Calculations on MoVPt2Se8 in P2 with MS-B86bl yield a total magnetic moment per atom of 0.08 μ_B/atom. Calculations on monoclinic Pd3Co2In2 in #12 (under biaxial strain of -1.5% in the (100) plane) with GGA-PBEsol yield a total magnetic moment per atom of 0.44 μ_B/atom. With r²SCAN, we obtain for tetragonal Sr2CuSO6 in #87 a total magnetic moment per atom of 0.10 μ_B/atom. Calculations on monoclinic RhAgP2O8 in #12 (under biaxial strain of +3% in the (001) plane) with HSE06 yield a total magnetic moment per atom of 0.00 μ_B/atom. With GGA-PBEsol, we obtain for tetragonal Co5Cu4 in #139 a total magnetic moment per atom of 0.90 μ_B/atom. With r²SCAN, we obtain for triclinic FeCo3Pd in #2 (+1.5% strain along the [010] axis, no transverse cell relaxation) a total magnetic moment per atom of 1.74 μ_B/atom. Calculations on RhPtNiGa in F-43m (+2.25% biaxial strain in the (110) plane) with HSE06 yield a total magnetic moment per atom of 0.29 μ_B/atom. Calculations on trigonal Rh4NiCu5 in #156 (same cell size and shape as Co4NiCu5) with r²SCAN yield a total magnetic moment per atom of 0.11 μ_B/atom. Calculations on CoNi5 in C2/m with OFR2 yield a total magnetic moment per atom of 0.83 μ_B/atom. With r2SCAN+rVV10, we obtain for cubic HfMnCoSn in #216 (same cell size and shape as TiMnCoSn) (remark: doubtful: the run may have ended in a false, metastable or unconverged electronic or spin state) a total magnetic moment per atom of 0.87 μ_B/atom. Calculations on monoclinic SiMnSe4 in #12 (under biaxial strain of -0.5% in the (100) plane) with HSE06 yield a total magnetic moment per atom of 0.50 μ_B/atom. Calculations on tetragonal MnAgIn2Te4 in #121 (+3% (001) biaxial strain, out-of-plane dimension fixed) with GGA-PBEsol yield a total magnetic moment per atom of 0.53 μ_B/atom. Calculations on orthorhombic VCo5Ga6 in #71 (under biaxial strain of +1% in the (010) plane) with GGA-PBEsol yield a total magnetic moment per atom of 0.24 μ_B/atom. With HSE06, we obtain for FeBi2PbO6 in R3 (R3 order with 29% unlike pairs) a total magnetic moment per atom of 0.41 μ_B/atom. With vdW-DF2, we obtain for CrBi3Se6S2 in C2/m (on the lattice of CrSb3Se6S2) a total magnetic moment per atom of 0.15 μ_B/atom. In the lab, Ni0.75Pt0.25 (alloy) shows a saturation moment per atom of 0.44 μB. Calculations on tetragonal PtNi3 in #139 with GGA-PBEsol yield a total magnetic moment per atom of 0.61 μ_B/atom. With LDA, we obtain for trigonal U4ReOsAl6 in #164 ([0001] axis strained uniaxially by +3%) a total magnetic moment per atom of 0.54 μ_B/atom. Calculations on monoclinic In2MnSn2S6 in #12 with HSE06 yield a total magnetic moment per atom of 0.45 μ_B/atom. Calculations on cubic CrIr3 in #221 with r2SCAN+SOC yield a total magnetic moment per atom of 0.34 μ_B/atom. Calculations on tetragonal VFe2Ni5 in #139 with SCAN+rVV10 (remark: doubtful) yield a total magnetic moment per atom of 0.81 μ_B/atom. Calculations on cubic NbRuCo4 in #216 (under biaxial strain of +0.75% in the (111) plane) with rSCAN yield a total magnetic moment per atom of 1.21 μ_B/atom. With mBEEF, we obtain for MnFeAu4Zn2 in P4/mmm a total magnetic moment per atom of 0.93 μ_B/atom. With r²SCAN, we obtain for V3HfCN3 in P4/mmm a total magnetic moment per atom of 0.52 μ_B/atom. Experiment gives unstrained CoFe (CuZn type, Pm-3m) a saturation moment per atom of 2.35 μB (0 K, ordered state). Calculations on CsCl-type CoFe (+1.6% strain along the [001] axis, no transverse cell relaxation) with r²SCAN yield a total magnetic moment per atom of 2.42 μ_B/atom.